Q: What does r2SCAN meta-GGA give for BaAuAl2 (R-3m)?
A: The magnetic moment is 0.21 μB per atom.

Q: What does r2SCAN meta-GGA give for Ru3PbNa2O8 (R3m)?
A: The magnetic moment is 0.00 μB per atom.

Task: estimate the r2SCAN+rVV10 result for K2CsTeF (P4/mmm).
Answer: electrons per atom (filled shells, Cs 5p) 5.9, band centre from the valence band top (filled shells, Cs 5p) -8.21 eV, electrons per atom (filled shells, K 3p) 6.0, band centre from the valence band top (filled shells, K 3p) -14.21 eV, electrons per atom (filled shells, Te 5s) 1.8 and band centre from the valence band top (filled shells, Te 5s) -9.13 eV

Q: What does r2SCAN meta-GGA give for Na4Mn3CrSe8 (R-3m)?
A: The electrons per atom (filled shells, Mn 3d) is 5.3, the band centre from the Fermi level (filled shells, Mn 3d) is -3.45 eV, the electrons per atom (filled shells, Cr 3d) is 4.7, the band centre from the Fermi level (filled shells, Cr 3d) is -2.49 eV, the electrons per atom (filled shells, Se 4p) is 4.9 and the band centre from the Fermi level (filled shells, Se 4p) is -2.89 eV.

Task: estimate the r2SCAN meta-GGA result for V2NbB6 (P6/mmm).
Answer: permittivity at 633 nm (ε1) -8.0 and permittivity at 633 nm (ε2) 18

Q: What does r2SCAN+rVV10 give for tin-119 Mössbauer spectra of SnFr2P2 (Ibam)?
A: The isomer shift against CaSnO3 or SnO2 (Sn) is 1.60 mm/s, the quadrupole splitting (Sn) is 0.18 mm/s, the field gradient Vzz (Sn) is -2.22 ×10²¹ V/m² and the field gradient's asymmetry (Sn) is 0.00.

Q: What does r2SCAN+rVV10 give for iridium-193 Mössbauer spectra of IrAuTe2 (R-3m)?
A: The isomer shift against Ir metal (Ir) is -0.42 mm/s.

Task: estimate the r2SCAN shifted to the HSE06 gap + spin-orbit coupling result for TlScTe2 (P63/mmc).
Answer: refractive index at long wavelengths 3.25, electronic permittivity 10.6, refractive index at 589 nm 3.95, birefringence at long wavelengths 0.126, birefringence at 589 nm 0.082 and onset of direct absorption at 1 per μm 1.59 eV